cobalt at a Σ5 coincidence-site-lattice symmetric tilt boundary in fcc Cu, (210) plane and [001] tilt axis (solute in place of Cu, solute density per area 1.17 nm⁻²) was studied in PBEsol + Landauer transport (remark: the same calculation in r2SCAN missed its lab check on pure metals' clean boundaries; the solute hardly binds there; the solute's site lies off the boundary plane; the functionals differ widely on the added resistance; what a magnetic solute adds depends strongly on the functional; may not be converged), where its RA_↑ equals 0.302 fΩ m² and its RA_↓ equals 0.765 fΩ m². Within PBEsol + Landauer transport, Mn at the Σ11 STGB (boundary plane (113), tilt axis [1$\bar{1}$0]) in fcc Rh (solute in place of Rh, solute density per area 8.35 nm⁻²) (remark: the same calculation in r2SCAN missed its lab check on pure metals' clean boundaries; what a magnetic solute adds depends strongly on the functional; may not be converged) is found to have a RA_↑ of 0.572 fΩ m² and a RA_↓ of 1.33 fΩ m². the Σ29 (520)[001] symmetric tilt grain boundary in CsCl-type RuAl was studied in r2SCAN + Landauer transport (remark: this method missed its lab check on pure metals' clean boundaries; a lower structure may exist), where its RA_↑ equals 4.77 fΩ m² and its RA_↓ equals 4.76 fΩ m². Co at the symmetric (11$\bar{2}$2)[1$\bar{1}$00] tilt GB in Ru (hcp) (solute in place of Ru, solute density per area 4.23 nm⁻²) was studied in PBEsol + Landauer transport (remark: the same calculation in r2SCAN missed its lab check on pure metals' clean boundaries; the functionals differ widely on the added resistance; what a magnetic solute adds depends strongly on the functional; the functionals differ on the solute's moment; may not be converged; its magnetic state is unsure), where its RA_↑ equals 0.884 fΩ m² and its RA_↓ equals 0.884 fΩ m².